First-principles data

crystal; space group; method; volume per atom [A^3/atom]
CdZn₂SeTe₂; Imm2; GGA-PBEsol; 28
MgZr₃Zn₂NiAl₂; Amm2; r²SCAN+SOC; 17